Simulation summary

[r²SCAN+rVV10] Si30C10O55H30 supercell representing OSG (SiCOH) with 1 terminal methyl per 3 Si, reaction Si-CH3 + HBr → Si-Br + CH4 of one molecule with one Si-CH3 bond, scissile bond of 1.84 Å chosen to give a low-energy transition structure, attacked Si center bearing 3 O and 1 C, departing C bearing 3 H and 1 Si, angled 111°, 111° and 111° from that bond (remark: the glass is a bond-switching model): zero-point correction ΔE_ZPE for the intact molecule adjacent to the bond before reaction (vs. isolated molecule and pristine glass) = 0.05 eV, zero-point energy correction to the transition-state energy relative to the free gas and the empty glass = 0.08 eV, zero-point energy correction to the energy of reaction (from the gas-phase molecule and the empty glass, with the by-product released as free gas) = 0.08 eV
[r²SCAN+rVV10] a-SiC:H (42 at.% H, Si40C44H60), reaction Si-H + H2S → Si-SH + H2 of one molecule with one Si-H bond, typical bond, 1.48 Å, Si bonded to 1 H, 1 C, 2 Si, leaving H bonded to 1 Si (remark: the glass is a bond-switching model): zero-point correction ΔE_ZPE for the intact molecule adjacent to the bond before reaction (vs. isolated molecule and pristine glass) = 0.07 eV, zero-point energy correction to the transition-state energy relative to the free gas and the empty glass = 0.00 eV, zero-point energy correction to the energy of reaction (from the gas-phase molecule and the empty glass, with the by-product released as free gas) = -0.10 eV
[r²SCAN+rVV10] amorphous Si:H at 10 at.% H concentration (cell composition H12Si108), reaction Si-Si + H2S → Si-SH + H-Si of one molecule with one Si-Si bond, at one representative 2.36 Å bond, attacked Si coordinated to 4 Si, leaving Si coordinated to 4 Si at 88°, 102° and 111° to that bond (remark: a learned potential made the glass; other bonds change too; some cells of the glass have a lower form): zero-point correction ΔE_ZPE for the intact molecule adjacent to the bond before reaction (vs. isolated molecule and pristine glass) = 0.07 eV, zero-point energy correction to the transition-state energy relative to the free gas and the empty glass = -0.06 eV, ΔZPE of reaction (vs. free molecule + bare glass) = 0.03 eV
[r²SCAN+rVV10] Y2O3 in the amorphous state, reaction Y-O + NH3 → Y-NH2 + H-O of one molecule with one Y-O bond, one typical site with d(Y–O) = 2.21 Å, CN(attacked Y) = 6 O, CN(leaving O) = 4 Y, ∠Y–O–Y = 94°, 106° and 132° to this bond (remark: a learned potential made the glass; other bonds change too; includes a lasting rearrangement of the glass): zero-point correction ΔE_ZPE for the intact molecule adjacent to the bond before reaction (vs. isolated molecule and pristine glass) = 0.09 eV
[r²SCAN+rVV10] InGaZnO4 in the amorphous state, reaction In-O + H2 → In-H + H-O of one molecule with one In-O bond, one typical site with d(In–O) = 2.19 Å, CN(attacked In) = 6 O, CN(leaving O) = 4 In, ∠In–O–In = 108°, 112° and 139° to this bond (remark: a learned potential made the glass): zero-point correction ΔE_ZPE for the intact molecule adjacent to the bond before reaction (vs. isolated molecule and pristine glass) = 0.18 eV
[r²SCAN+rVV10] Si28B24N54C8H10 model of amorphous SiBCN with 8 at.% hydrogen, reaction Si-N + HBr → Si-Br + H-N of one molecule with one Si-N bond, cleavage of one typical 1.67 Å bond between the attacked Si (bonded to 3 N, 1 C) and N (bonded to 3 Si, at 124° and 140° to the cleaved bond) (remark: the glass is a bond-switching model; other bonds change too; this glass's gap and easiest reactions may be those of defects): zero-point correction ΔE_ZPE for the intact molecule adjacent to the bond before reaction (vs. isolated molecule and pristine glass) = 0.09 eV
[r²SCAN+rVV10] amorphous SiOₓ with x = 1.5 (modelled as Si44O66), reaction Si-O + HCl → Si-Cl + H-O of one molecule with one Si-O bond, at one 1.66 Å bond picked for a low transition state, with the attacked Si bonded to 2 O and 2 Si, and the leaving O to 2 Si at an angle of 145° to the bond (remark: the glass is a bond-switching model): zero-point correction ΔE_ZPE for the intact molecule adjacent to the bond before reaction (vs. isolated molecule and pristine glass) = 0.05 eV, ΔZPE of reaction (vs. free molecule + bare glass) = 0.13 eV
[r²SCAN+rVV10] a-SiO2 after densification, reaction Si-O + H2 → Si-H + H-O of one molecule with one Si-O bond, one bond selected for low E_product, r = 1.65 Å, θ(Si–O–Si) = 124°, nearest neighbors of attacked Si: 4 O, of leaving O: 2 Si (remark: the glass is a bond-switching model): zero-point correction ΔE_ZPE for the intact molecule adjacent to the bond before reaction (vs. isolated molecule and pristine glass) = 0.13 eV, zero-point energy correction to the transition-state energy relative to the free gas and the empty glass = 0.13 eV, ΔZPE of reaction (vs. free molecule + bare glass) = 0.27 eV
[r²SCAN+rVV10] LaAlO3 in the amorphous state, reaction La-O + H2 → La-H + H-O of one molecule with one La-O bond, for one 2.79 Å bond chosen for a low-energy transition state, attacked La bonded to 6 O, leaving O bonded to 4 La at 87°, 127° and 130° to that bond (remark: a learned potential made the glass): zero-point correction ΔE_ZPE for the intact molecule adjacent to the bond before reaction (vs. isolated molecule and pristine glass) = 0.11 eV
[r²SCAN+rVV10] GeSe2 in the amorphous state, reaction Ge-Se + HBr → Ge-Br + H-Se of one molecule with one Ge-Se bond, scission of a representative 2.65 Å bond, with 3 Se around the attacked germanium and 3 Ge around the leaving selenium, whose other bonds lie 97° and 105° from it (remark: a learned potential made the glass): zero-point correction ΔE_ZPE for the intact molecule adjacent to the bond before reaction (vs. isolated molecule and pristine glass) = 0.04 eV
[r²SCAN+rVV10] phosphorus-doped oxide (PSG) with 1 P per 8 Si (Si32P4O74 cell), reaction P-O + H2S → P-SH + H-O of one molecule with one P-O bond, attack on P in one PO4 unit, breaking a representative 1.56 Å bond to the O that bridges 1 P and 1 Si at 153° (remark: the glass is a bond-switching model): zero-point correction ΔE_ZPE for the intact molecule adjacent to the bond before reaction (vs. isolated molecule and pristine glass) = 0.11 eV, ΔZPE of reaction (vs. free molecule + bare glass) = 0.16 eV
[r²SCAN+rVV10] Si30B8O72 model of borosilicate glass with four B for every 15 Si, reaction Si-O + HCl → Si-Cl + H-O of one molecule with one Si-O bond, for one representative 1.62 Å Si–O bond, attacked Si coordinated by 4 O, leaving O by 2 Si, Si–O–Si angle 130° (remark: the glass is a bond-switching model): zero-point correction ΔE_ZPE for the intact molecule adjacent to the bond before reaction (vs. isolated molecule and pristine glass) = 0.07 eV, ΔZPE of reaction (vs. free molecule + bare glass) = 0.15 eV
[r²SCAN+rVV10] fluorosilicate glass (SiOF) with 7% F (modelled as Si36F8O68), reaction Si-O + H2S → Si-SH + H-O of one molecule with one Si-O bond, at one 1.62 Å bond picked as typical, with the attacked Si bonded to 4 O, and the leaving O to 2 Si at an angle of 142° to the bond (remark: the glass is a bond-switching model): zero-point correction ΔE_ZPE for the intact molecule adjacent to the bond before reaction (vs. isolated molecule and pristine glass) = 0.05 eV, zero-point energy correction to the transition-state energy relative to the free gas and the empty glass = 0.00 eV, ΔZPE of reaction (vs. free molecule + bare glass) = 0.14 eV
[r²SCAN+rVV10] Hf2Si2O5N2 in the amorphous state, reaction Hf-O + H2 → Hf-H + H-O of one molecule with one Hf-O bond, one representative bond, d(Hf–O) = 2.33 Å, attacked Hf bound to 5 O + 2 N, leaving O to 1 Si + 2 Hf, angles to the bond at O = 87°, 108° (remark: a learned potential made the glass): zero-point correction ΔE_ZPE for the intact molecule adjacent to the bond before reaction (vs. isolated molecule and pristine glass) = 0.20 eV
[r²SCAN+rVV10] AlN in the amorphous state, reaction Al-N + H2S → Al-SH + H-N of one molecule with one Al-N bond, for one 1.84 Å bond chosen for a low-energy transition state, attacked Al bonded to 4 N, leaving N bonded to 4 Al at 87°, 119° and 125° to that bond (remark: a learned potential made the glass; other bonds change too): zero-point correction ΔE_ZPE for the intact molecule adjacent to the bond before reaction (vs. isolated molecule and pristine glass) = 0.15 eV
[r²SCAN+rVV10] amorphous GeO2, reaction Ge-O + HBr → Ge-Br + H-O of one molecule with one Ge-O bond, at one 1.76 Å bond picked as typical, with the attacked Ge bonded to 4 O, and the leaving O to 2 Ge at an angle of 116° to the bond (remark: a learned potential made the glass): zero-point correction ΔE_ZPE for the intact molecule adjacent to the bond before reaction (vs. isolated molecule and pristine glass) = 0.05 eV